Q: What does r2SCAN+rVV10//rev-vdW-DF2 give for the reaction Ru(dmbd)(CO)3* → Ru(CH3C(CH)C(CH2)CH3)(CO)3* + H* on Ru(10-15) precovered with 5.9 O per nm² (1.69 nm² cell, dmbd: 2,3-dimethylbutadiene) (remark: the same calculation in rev-vdW-DF2 missed its lab check on clean surfaces' barriers; the search may have missed a lower arrangement of the layer)?
A: The energy barrier for the surface reaction from the adsorbed initial state is 1.34 eV and the energy of the activated complex relative to the reactant in the gas phase is -2.51 eV.

Q: What does PBEsol ΔSCF on r2SCAN+rVV10 geometries give for an O atom (bonded to H, and to Ta of the surface) of intact adsorbed OH on TaN(100) (cubic, clean, distorted) (coverage 0.65 per nm²) (remark: not checked against measurements; the thin slab distorts; the surface is metastable, as it has a lower form; the slab is probably too thin, so it may be 0.4 eV off)?
A: The XPS chemical shift of O 1s vs. O bonded to 2 H in H2O(g) (adsorbate-free surface work function added) is -5.02 eV.

Q: What does HSE06 give for the C_{Al}–Ge_{Al} pair in alpha-Al2O3 (charge +1, spin 1/2, about C3 symmetry, nucleus: Al with 6 O at 1.82 to 2.16 Å, 2.99 Å from the atom with the most spin, mean of 3 alike) (remark: the isotropic part lacks core polarization)?
A: The a_iso(²⁷Al) is 5.71 MHz and the b(²⁷Al) = (A∥ − A_iso)/2 is 1.17 MHz.

Task: estimate the HSE06 result for Al on Hf's site next to W on Hf's site in HfZrO4 [Pc] (polar orthorhombic phase, Hf and Zr in alternate (001) planes, charge -2, spin 3/2, about C1 symmetry, nucleus: O with 1 Al at 1.87 Å and 2 Zr at 2.01 to 2.15 Å, 3.06 Å from the atom with the most spin).
Answer: isotropic part of the ¹⁷O hyperfine tensor -4.88 MHz, anisotropic ¹⁷O hyperfine coupling constant b (A∥ = a + 2b) -1.31 MHz, quadrupolar coupling constant χ of oxygen-17 -1.25 MHz, EFG asymmetry parameter η 0.72, atomic spin population (Voronoi partitioning) 0.036 electrons and PAW-sphere s spin population of the atom 0.002 electrons

Q: What does rev-vdW-DF2//r2SCAN+rVV10 give for the etch step (*Si)SiI3 + I2(g) → *SiI + SiI4(g) (I2 breaking the last Si-Si back bond; once the site has reacted with 2 HI) on Si(100)-(2×1):H with one H per dimer atom (1.18 nm² cell) (remark: not checked against measurements; may include the relief of strain in an etched pit)?
A: The E(separated products) − E(separated reactants) is -1.26 eV.

Task: estimate the DD-r2SCAN result for Re on Mg's site in MgO [Fm-3m] (net spin 1 μB at charge 0 and 0 μB at charge -1) (remark: such barriers missed their lab check, and real ones can be far lower).
Answer: electron capture barrier Eb (classical, CCD, initial charge state q = 0) 0.08 eV and activation barrier for capture of an electron at charge 0, Marcus model 0.08 eV

Task: estimate the rev-vdW-DF2 result for the reaction SiH3SiH2SiH2* → SiH2SiH2* + SiH3* on Sc/Si-terminated ScSi(010) (axes c < a < b) (remark: not checked against measurements; an adsorbate has partly split).
Answer: energy change of the surface reaction, each species adsorbed on its own -0.51 eV

Q: What does HSE06 on r2SCAN geometries give for an O atom (bonded to 2 In and 2 Zn; 3.59 Å from the defect) at an O vacancy (charge 0; the missing O was bonded to 2 In and 1 Zn; nearest metals In at 1.2 Å, In at 2.1 Å, Zn at 2.2 Å, Zn at 3.1 Å and In at 3.4 Å) in amorphous ternary oxide containing indium and zinc in a mole ratio of 5 to 1 (remark: such values missed their lab check; a learned potential made the glass)?
A: The ¹⁷O NMR quadrupolar coupling parameter C_Q is 2.68 MHz.

Q: What does RPBE give for Si substituting for Ir at the coincidence interface of IrAl(110) with O-terminated α-quartz SiO2(0001) (one solute atom per 1.27 nm², matched at 10:6 surface cells, rotated by 0°, SiO2 strained by 1.4% and -0.6%) (remark: not checked against measurements; an idealized interface, with no sites tried inside the SiO2; the partner has distorted)?
A: The solute segregation energy to the energetically preferred site from a substitutional site in bulk IrAl (negative if bound) is -5.31 eV.

Q: What does r2SCAN+rVV10 give for the reaction GeH4(g) → GeH3* + H* (dissociative adsorption) at the two atoms of one dimer (bare As and bare As) on β phase of the clean GaAs(001)-c(4×4) surface (the dimer is the middle one of its block, 1.28 nm² cell) (remark: this method missed its lab check on barriers; other bonds change too)?
A: The Ea,rev is 0.85 eV.

Task: estimate the r2SCAN+rVV10//rev-vdW-DF2 result for the reaction H2* → 2 H* on Si-terminated PtSi(011) (axes b < a < c) precovered with 5.1 CH3 per nm² (1.58 nm² cell) (remark: not checked against measurements).
Answer: energy change of the surface reaction, each species adsorbed on its own 0.01 eV

Task: estimate the PBEsol + harmonic transition-state theory on rescaled r2SCAN geometries and vibrations result for S migration by the interstitial mechanism in TiSi2 [Fddd] (at rest S takes a site of Si and pushes that atom out, with a the shortest axis and c the longest, in the fastest direction, along [001]) (remark: not checked against measurements; the lowest interstitial has a host atom off its site, which may take a high barrier to reach; most of the impurity would be trapped at vacancies, so a measured diffusivity would be lower).
Answer: log10 diffusivity (m²/s, T = 400 °C) -14.3, log10 diffusivity (m²/s, T = 800 °C) -11.6 and base-10 logarithm of the Arrhenius prefactor for diffusion in m²/s at 400 °C -6.9